Simulation summary

r2SCAN meta-GGA predicts that a Ge dangling bond (backed by two Ge and one Si) with added OH near the interface of SiO2 on relaxed Si0.25Ge0.75(001) (0.5 Å into the Si0.25Ge0.75 from interface 2) (remark: one site in one model; this method missed its lab check) has an O–H bond length in charge state 0 of 0.965 Å, a harmonic wavenumber of the O-H stretching vibration for charge state 0 of 3735 1/cm, an anharmonic oxygen-hydrogen stretching wavenumber, charge 0 of 3541 1/cm, a harmonic ν̃(O–D) for defect charge 0 of 2719 1/cm and an anharmonic O-D stretch wavenumber at charge state 0 of 2616 1/cm.

r2SCAN meta-GGA predicts that Fe migration by the vacancy mechanism in WSi2 (I4/mmm) (on W's site, paired with a vacancy of W) has a Bader atomic charge of iron in the transition-state configuration of 0.01 e, a magnetic moment of Fe at the transition state of 1.57 μB, a saddle-point relaxation volume of 4.0 Å3 and a shortest Fe–Si separation in the transition-state geometry of 2.34 Å.

rev-vdW-DF2 gives atomic H adsorbed on Al-terminated θ-CuAl2(001) precovered with 2.2 hfac per nm² (1.83 nm² cell, hfac: hexafluoroacetylacetonate) (remark: the layer rearranges into a lower form than its reference; the search may have missed a lower arrangement of the layer) a d(H_ads–Al_surf), shortest of 1.70 Å.

finite-field PBEsol gives those unreacted Si-H bonds that were held in place (7 per cell) around the step Si-H* + Si(nPr)(OMe)3 → Si-Si(nPr)(OMe)2* + MeOH on Si(100)-(2×1), with one H on each dimer atom (1.2 nm² cell) (remark: not checked against measurements; the product may have lower forms; each bond is taken as a local mode) a post-reaction IR intensity summed over their stretching modes, with the field perpendicular to the surface of 77 km/mol.

r²SCAN+rVV10 predicts that a C atom (bonded to 3 C, and to O of the surface) of intact adsorbed (1,3-cyclohexadiene)(methylcyclopentadienyl)iridium on Ir(111) surface with a 1/4 ML (2×2) oxygen overlayer in fcc hollow sites (adsorbed at an areal density of 0.98/nm²) (remark: partly dissociated, with a bond stretched by over 18%; a bond of the surface opens) has a lower end of the C–C bond-length range of 1.51 Å, a longest C–C bond length of 1.55 Å, a C–O bond length to the surface of 1.45 Å and a height above the topmost non-hydrogen atom of the adsorbate-free surface of 1.7 Å.

r²SCAN on HSE06 geometries predicts that a C-for-O substitution paired with a Si-for-Al substitution in sapphire (aluminum oxide) (charge 0, spin 1/2, about C1 symmetry, nucleus: Al with 5 O at 1.87 to 2.05 Å and 1 C at 2.04 Å, 2.04 Å from the atom with the most spin) has a quadrupole coupling constant C_Q(²⁷Al) of -6.03 MHz and a N↑ − N↓ in the atom's Voronoi cell of 0.035 electrons.

r²SCAN+rVV10 predicts that the etch step *Zn + *OH + HF(g) → *Zn-F + H2O(g) (HF turning OH into H2O, with its F going to Zn) on OH-terminated a-InGaZnO4, 6.9 OH/nm² (simulation cell with a 1.16 nm² cross-section parallel to the surface) (remark: not checked against measurements; one patch of a glass that a learned potential made; the surface is metastable, as it has a lower form) has a ΔE_ads before reaction (negative if bound) of -0.97 eV, a ΔE_r from isolated reactants to desorbed products of 0.23 eV, a lowest reaction energy found among the sites, separated reactants to separated products of -0.33 eV and a ΔE from separated reactants to adsorbed products, prior to desorption of -1.34 eV.

ωB97X-D3(BJ) gives the ligand redistribution AlHF2(g) + SiH4(g) → AlH2F(g) + SiH3F(g) a length of the newly formed Al–H bond in the first product of 1.58 Å, a first-product Mayer bond order for the newly created Al–H bond of 0.96, a net atomic charge of Al in the first product by Hirshfeld partitioning of 0.61 e, a length of the newly formed Si–F bond in the second product of 1.61 Å, a Mayer bond index for the Si-F bond formed in the second product of 1.06 and a Hirshfeld charge at the Si center of the second product of 0.43 e.

r²SCAN-D4/SMD//B3LYP-D4 with no outer waters gives the formation of [WO2(C2H4NO2)(OH)2]⁻ from [WO3(OH)]⁻ and C2H5NO2 in water (ligand, in any protonation state: acetohydroxamate) (remark: not checked against measurements, and ωB97M-V/SMD's mean absolute error on binding constants is 9.3 log units) a log10(K_eq) at T = 25 °C of 4.2.

RPBE ΔSCF on r²SCAN+rVV10 geometries predicts that a surface Ti atom (bonded to 5 N, and to C of the adsorbate; level with the adsorbate-free surface's top heavy atom) beside intact adsorbed CF3 on clean TiN(100) surface (adsorbed at an areal density of 0.86/nm²) (remark: its lab check passed, but had no case like this) has a Ti 2p3/2 CLS relative to the substrate component of 0.13 eV.

HSE06 on r²SCAN geometries gives an O atom (bonded to 1 In and 2 Ga; to 2 In and 2 Ga without the defect; 3.16 Å from the defect) at an O vacancy (charge +2; the missing O was bonded to 1 In, 1 Ga and 1 Zn; nearest metals Ga at 1.9 Å, Zn at 2.0 Å, In at 2.6 Å, Ga at 3.3 Å and Ga at 3.3 Å) in amorphous In-Ga-Zn oxide (In:Ga:Zn = 2:1:2) (remark: such values missed their lab check; a learned potential made the glass; includes a lasting rearrangement of the glass) a ¹⁷O quadrupolar coupling constant C_Q of 5.43 MHz.

HSEsol gives a Nb-for-Zr substitution paired with an Y-for-Zr substitution in monoclinic zirconium dioxide (most stable geometry for each charge state) (remark: the supercell may bias an open shell's anisotropy; not checked against measurements) a change in formation energy per unit tensile biaxial strain in the (001) plane for charge state +1 with the Fermi level at the valence band maximum of -32 meV/% and a linear coefficient of E_f(ε) for uniaxial stress in the [100] direction, ε > 0 in tension, charge state +1, ε_F at the VBM of 9 meV/%.

r²SCAN+rVV10//rev-vdW-DF2 gives the reaction Ni(CH2CHCH2)(Cp)* → Ni(cyclo[CCHCHCHCH])(CH2CHCH2)* + H* on Ni/Si-terminated NiSi(111) precovered with 2.6 Si per nm² (1.16 nm² of surface per periodic cell) (remark: the same calculation in rev-vdW-DF2 missed its lab check on clean surfaces' barriers; it binds differently on the clean surface) a transition-state energy relative to that on the clean surface, both referenced to the gas phase of 0.37 eV.

r2SCAN meta-GGA gives polar orthorhombic (Pca21) HfO2 with Sc on 6.25% of the cation sites and H on 3.12% of the anion sites (unstressed, disorder represented by a single Hf30Sc2O62H2 quasirandom cell) (remark: not checked against measurements) a Hill average of the bulk modulus, K_H of 216 GPa and a G_H of 114 GPa.

ωB97M-V/C-PCM//B3LYP-D4 gives the In-N bond cleavage of InCl2(H2O)-NHIn(OH)2(H2O) by aqueous H2O2 on a path conserving the O-O bond of H2O2, with InCl2(H2O)-NHIn(OH)2(H2O) a cluster model of InN (extra explicit waters: 3, etchant: 1 M, path: new group binds to the metal first) (remark: this method missed its lab check; the metal has fewer neighbors than in many solids, so may react far more easily than its film; the metal may hold too few waters; ωB97M-V's barriers on metals are below measured ones; forms with a further bridge, which can be much lower, were left out) a Δ‡G at 25 °C (greatest increase from the reactants or any preceding local minimum) of 62.4 kJ mol⁻¹ and a log10 of the Eyring rate constant per bond (s⁻¹) at 25 °C and 1 M etchant of 1.9.

HISS predicts that the H-decorated N dangling bond at an Si–N–Si site close to the Si3N4-on-Si(001) interface (3.3 Å into the a-Si3N4 from interface 2) (remark: one site in one model; a lower structure may be missing; not checked against measurements) has a H binding energy at fixed charge state q = 0 (free-atom reference, positive = bound) of 4.94 eV, a binding energy referenced to a single H atom in vacuum (p-type limit with E_F at the Si VBM, positive for exothermic binding) of 4.84 eV, a binding energy relative to an isolated H atom with the Fermi level at Si midgap (positive = bound) of 4.14 eV and an energy required to remove H as a free atom with E_F at the bottom of the Si conduction band of 3.44 eV.